Simulation summary

gaseous BMe2(PH3), name: dimethyl(phosphine)boron / G0W0@ωB97X-D3(BJ)//ωB97X-D3(BJ) (remark: not checked against measurements) / binding energy of occupied level 7 (counted from the highest, with levels of like energy grouped): 14.0 eV / binding energy of occupied level 8 (counted from the highest, with levels of like energy grouped): 14.1 eV / binding energy of occupied level 9 (counted from the highest, with levels of like energy grouped): 14.1 eV / binding energy of occupied level 10 (counted from the highest, with levels of like energy grouped): 14.5 eV / binding energy of occupied level 11 (counted from the highest, with levels of like energy grouped): 15.0 eV / binding energy of occupied level 12 (counted from the highest, with levels of like energy grouped): 15.1 eV
gaseous Se(CF3), name: (trifluoromethyl)selenium / G0W0@ωB97X-D3(BJ)//ωB97X-D3(BJ) (remark: not checked against measurements) / binding energy of occupied level 7 (counted from the highest, with levels of like energy grouped): 16.2 eV / binding energy of occupied level 8 (counted from the highest, with levels of like energy grouped): 17.2 eV / binding energy of occupied level 9 (counted from the highest, with levels of like energy grouped): 18.7 eV / binding energy of occupied level 10 (counted from the highest, with levels of like energy grouped): 19.0 eV / binding energy of occupied level 11 (counted from the highest, with levels of like energy grouped): 20.6 eV / binding energy of occupied level 12 (counted from the highest, with levels of like energy grouped): 22.4 eV